{"formula": "W(110) on KCl(001) (rock salt structure)", "xc": "r2SCAN+rVV10", "remark": "this method failed a lab check: a work of adhesion's change between two substrates", "work of separation W_sep [J/m2]": 0.43, "work of adhesion (capped at twice the metal surface energy) [J/m2]": 0.43, "wetting angle θ [deg]": 153}